Computed values

r2SCAN+rVV10 shifted to the HSE06 gap run on LiCd2GaSe4 (I-4) finished: no(589 nm) = 2.62, n (E ∥ c, λ = 589 nm) = 2.60
r2SCAN meta-GGA run on Li5MnN4 (Pmmn) finished: electron effective mass for density of states calculations = 1.8 m0, effective density of states in the conduction band at 300 K = 6.1e+19 per cm³, E_CB2 − E_CB1 = 0.11 eV, mh = 1.5 m0, hole density-of-states effective mass = 1.5 m0, valence band effective density of states Nv at 300 K = 4.5e+19 per cm³
r2SCAN meta-GGA run on Zn8As5P (F-43m) finished: interband contribution to ε2 at 0.5 eV = 0.53, interband contribution to ε2 at 0.75 eV = 7.1, interband contribution to ε2 at 1 eV = 22, interband contribution to ε2 at 1.25 eV = 20, interband contribution to ε2 at 1.5 eV = 8.6, interband contribution to ε2 at 2 eV = 5.4
r2SCAN+rVV10 run on Cs2IrBr2F4 (I4/mmm), 193Ir Mössbauer spectrum finished: δIS (Ir, rel. to Ir metal) = -1.19 mm/s
r2SCAN meta-GGA run on NaBa2Cu3O6 (Fmmm) finished: band-gap shift per unit pressure = -3.9 meV/GPa, computed V(dE_g/dV) = 0.32 eV, computed volume deformation potential of the minimum direct band gap = 0.29 eV, d ln μ/d ln V of the magnetic moment μ = 0.12, bulk modulus = 81.0 GPa
r2SCAN meta-GGA run on Ca3Al11 (Immm) finished: worst-axis ρ0λ = 22.4 ×10⁻¹⁶ Ω m²
r2SCAN meta-GGA run on K3MnO3Se (R3c) finished: electron effective mass for density of states calculations = 19 m0, effective density of states in the conduction band at 300 K = 2.1e+21 per cm³, ΔE to next CB (same spin) = 0.37 eV, mh = 33 m0, hole density-of-states effective mass = 22 m0, valence band effective density of states Nv at 300 K = 2.6e+21 per cm³
r2SCAN meta-GGA run on CaNiCu11 (C2/m) finished: worst-axis ρ0λ = 11.6 ×10⁻¹⁶ Ω m²
r2SCAN meta-GGA run on HfRhAs (Pnma) finished: DOS at EF with SOC = 0.06 per eV per atom
r2SCAN+U run on Mg14CoCrO16 (P4/mmm) finished: volume per atom = 9 Å3/atom
r2SCAN+U run on BaDyFe2O5 (Pmma) (remark: 4f levels left out; 4f moments left out) finished: band-gap shift per unit pressure = -19.5 meV/GPa, computed V(dE_g/dV) = 2.69 eV, computed volume deformation potential of the minimum direct band gap = 2.80 eV, d ln μ/d ln V of the magnetic moment μ = 0.17, bulk modulus = 138 GPa
r2SCAN meta-GGA run on BaYScO4 (Pnma) finished: splitting of the top two valence bands = 0.00 eV